Computed values

| Compound | Symmetry | System | Method | Remark | Result |
|---|---|---|---|---|---|
| magnesia | Fm-3m | carbon incorporated on the oxygen sublattice (C_O), charge 0, spin 1, about D3d symmetry, nucleus: O with 6 Mg at 2.10 to 2.14 Å, 2.97 Å from the atom with the most spin, mean of 6 alike | HSE06 | - | a_iso(¹⁷O) -8.58 MHz; axial component of the ¹⁷O hyperfine tensor, (A∥ − A_iso)/2 -3.31 MHz; oxygen-17 quadrupole coupling constant (QCC) 0.32 MHz; nuclear quadrupole coupling asymmetry η 0.40; spin-up minus spin-down electron count in the atom's Voronoi cell 0.038 electrons; s-orbital spin population in the atom's PAW sphere 0.002 electrons |
| 4H-silicon carbide | - | antimony incorporated on the silicon sublattice (Sb_Si), 4H polytype, hexagonal (h) Si site, charge +1, no free-carrier scattering, 1e20 defects/cm³, 300 K, relaxation-time approximation | r2SCAN + T-matrix and Boltzmann transport | this method missed its lab check on dopants that give free carriers; the defect's scattering is probably a little low | cut-off frequency below which phonon modes account for 50% of the lattice heat conduction 2.6 THz; phonon MFP at 50% thermal conductivity accumulation 1100 nm |
| aqueous cleavage of the Si-N bond of SiH3-NHSiH3 (a cluster model of hydrogen-rich nitride or polysilazane) by F⁻ | - | 3 further explicit waters, etchant at 1 mol/L, associative path | DLPNO-CCSD(T)/CBS//B3LYP-D4 plus ωB97M-V/SMD solvation | this method missed its lab check; rough, as its top isn't a saddle; ωB97M-V's Si-N barriers are far below those from measured etch rates | ΔG‡(25 °C, largest rise from reactants or any earlier minimum) 77.2 kJ/mol; log10(k_Eyring/s⁻¹) per bond at 25 °C with 1 mol/L etchant -0.7 |
| CH3CH2CH2CH3* on Pt(111) | - | - | r2SCAN+rVV10//rev-vdW-DF2 | the same calculation in rev-vdW-DF2 missed its lab check | adsorption energy E_ads (negative = bound) -0.73 eV; E_f (vs. CH4(g), H2(g)) 1.48 eV |